Q: What does HISS give for NbPd2Al [P4/mmm] (at 2 GPa)?
A: The atomic volume is 14.8 Å³/atom.

Q: What does PBEsol give for AlHf4 [I4/m]?
A: The stiffness matrix element C33 is 150.2 GPa, the stiffness matrix element C44 is 72.58 GPa, the direction-averaged ω_p is 3.629 eV, the Drude ħω_p (ab-plane component) is 3.554 eV, the intraband plasma energy for polarisation parallel to the c axis is 3.776 eV and the product of resistivity and electron mean free path, averaged over directions is 11.71 10⁻¹⁶ Ω m².

Q: What does r²SCAN+D3(BJ) give for LiS8 [C2/m]?
A: The atomic volume is 20.6 Å³/atom.

Q: What does r²SCAN give for HP-Bi2O3 (+1.6% biaxial strain in the (0001) plane)?
A: The total (electronic + ionic) dielectric constant is 36.8.
When unstrained Bi2O3 (P21/c) is measured, the static permittivity is 18.2 (298 K, at 2 MHz).

Task: estimate the PET-MAD-S 1.6 (machine-learned potential) result for NbTi5C6 [P-3m1].
Answer: stiffness matrix element C44 188.3 GPa, Poisson's ratio ν_H in the Hill approximation 0.210, polycrystalline longitudinal sound velocity 9.480 km/s, shear sound speed (polycrystalline) 5.744 km/s and elastic Debye temperature θ_D 865.3 K

Task: estimate the HSE06 result for Cr2F2OSr2Te2 [I4/mmm] (at 12 GPa).
Answer: electronic density of states near the Fermi level (within about 0.2 eV) 0.062 states/eV per atom, DOS spin polarization near E_F 100 % and maximum local spin moment 3.271 Bohr magnetons

Task: estimate the BEEF-vdW result for Ge7Si [I-42m].
Answer: formation energy per atom 0.01 eV per atom

Q: What does SOGGA give for CCo2FeSc [P4/mmm]?
A: The atomic volume is 10.6 Å³/atom.